{"formula": "a free-standing (010) film of 6 cation layers cut from polar orthorhombic (Pca21) ZrO2", "case": "polar axis c, with 2 HF taken up on each face per 27 Å² cell", "xc": "one-shot HSE06 on r²SCAN+rVV10 orbitals and geometries", "remark": "not checked against measurements; sensitive to the arrangement of H; the k-mesh can miss a band edge", "electron affinity (from the bulk band edge, face with the higher vacuum level) [eV]": 2.42, "electron affinity (from the bulk band edge, face with the lower vacuum level) [eV]": 2.27}
{"formula": "Pca2_1 Hf0.5Zr0.5O2 (100) slab in vacuum (8 cation layers)", "case": "polar axis: c, ordering: alternate Hf and Zr planes, adsorbates: none", "xc": "r²SCAN+rVV10", "remark": "not checked against measurements; the k-mesh can miss a band edge", "electron affinity (from the bulk band edge, polarization's positive face) [eV]": 3.27, "electron affinity (from the bulk band edge, polarization's negative face) [eV]": 3.56}
{"formula": "slab model of the tetragonal HfO2 (001) surface (P42/nmc, free-standing, 6 cation layers)", "case": "1 O replaced with 1 NH per face per 25 Å² surface unit cell, indices based on a 3.6 × 3.6 × 5.2 Å unit cell", "xc": "HSE06 on r²SCAN+rVV10 geometries", "remark": "not checked against measurements; it may have no barrier to the lower form; sensitive to the arrangement of H; only metastable; the k-mesh can miss a band edge", "electron affinity (from the bulk band edge, mean of both faces) [eV]": 1.76}
{"formula": "freestanding (001)-oriented rutile TiO2 (P42/mnm) film 10 cation layers thick", "case": "2×2 lateral supercell (A = 84 Å²), top and bottom surfaces each carrying 4 H2O", "xc": "r²SCAN+rVV10", "remark": "not checked against measurements; sensitive to the arrangement of H; the k-mesh can miss a band edge", "electron affinity (from the bulk band edge, mean of both faces) [eV]": 4.38}
{"formula": "(001)-cut slab of θ-Al2O3 (C2/m) with 6 cationic layers and vacuum on both sides", "case": "indexed on a 11.8 × 2.9 × 5.6 Å cell, 2×1 cell, with 1 × (O replaced by 2 Cl) on each face per 34 Å² cell", "xc": "r²SCAN+rVV10", "remark": "not checked against measurements; the k-mesh can miss a band edge", "electron affinity (from the bulk band edge, mean of both faces) [eV]": 3.01}